{"formula": "γ-InSe (R3m) with 6.25 % of the Se atoms substituted by Cl, i.e. 1.1×10²¹ Cl per cm³", "case": "bulk layered crystal, periodic array of neutral dopants, site beside 3 In (in its layer's upper half, along z), at the undoped r2SCAN+rVV10 lattice, no spin-orbit coupling", "xc": "r2SCAN on r2SCAN+rVV10 geometries", "remark": "the same calculation in HSE06 missed its lab check", "calculated change in the band gap (undoped host with as many electrons in jellium) [eV]": -0.010}
{"formula": "bulk CdTe (F-43m) in which 6.25% of the tellurium sites are occupied by phosphorus (impurity density 9.0×10²⁰ cm⁻³)", "case": "periodic array of neutral dopants, at the undoped r2SCAN+rVV10 lattice, no spin-orbit coupling", "xc": "r2SCAN", "remark": "the same calculation in HSE06 missed its lab check", "calculated change in the band gap (undoped host with as many holes in jellium) [eV]": 0.028, "rise of the absorption edge (undoped host with as many holes in jellium) [eV]": 0.413, "optical effective mass (undoped host with as many holes in jellium) [m_e]": 0.644, "unscreened plasma energy (undoped host with as many holes in jellium) [eV]": 1.39}
{"formula": "2H-stacked MoTe2 (P63/mmc) in which arsenic substitutes for 1.56% of the tellurium atoms (impurity density 4.1×10²⁰ cm⁻³)", "case": "bulk layered crystal, periodic array of neutral dopants, at the undoped r2SCAN+rVV10 lattice, no spin-orbit coupling", "xc": "r2SCAN on r2SCAN+rVV10 geometries", "remark": "the same calculation in HSE06 missed its lab check", "calculated change in the band gap (undoped host with as many holes in jellium) [eV]": 0.004}
{"formula": "Zn-doped GaAlAs2 (P-4m2, 6.25% of Ga sites substituted, 6.8×10²⁰ cm⁻³)", "case": "ordered alloy, periodic array of neutral dopants, at the undoped r2SCAN lattice, no spin-orbit coupling", "xc": "TASK on r2SCAN geometries", "remark": "the same calculation in HSE06 missed its lab check", "calculated change in the band gap (undoped host with as many holes in jellium) [eV]": 0.015, "optical effective mass (undoped host with as many holes in jellium) [m_e]": 0.481, "unscreened plasma energy (undoped host with as many holes in jellium) [eV]": 1.40}